At the HSE06 ΔSCF on r2SCAN geometries level, a boron–nitrogen defect pair (B_N–N_B) in h-BN (at the measured lattice, charge 0, atom: B with 2 N at 1.41 to 1.45 Å and 1 B at 1.67 Å, 1.6 Å from the defect) (remark: such values missed their lab check, which had only other elements) shows a core-level B 1s binding-energy shift (relative to the perfect crystal) of -1.33 eV.